Calculated properties

r2SCAN gives rankinite (tricalcium disilicate) a ⟨V_Bader⟩(Ca) of 12.3 Å3, a ⟨V_Bader⟩(Si) of 2.8 Å3 and a ⟨V_Bader⟩(O) of 16.7 Å3.
r2SCAN predicts that TiAlGe (P4/nmm, No. 129) has a Ge 4p orbital occupancy per atom of 3.1 and a band center ε_4p − E_F of occupied Ge states of -3.17 eV.
r2SCAN gives Ti3Ru5P4 (Pm, No. 6) an ε′(633 nm) of 9.0 and an ε_2 at 633 nm of 30.
r²SCAN+rVV10 gives C16H14CdN4O2Se2 (P21/c) a splitting of the top two valence bands of 0.00 eV.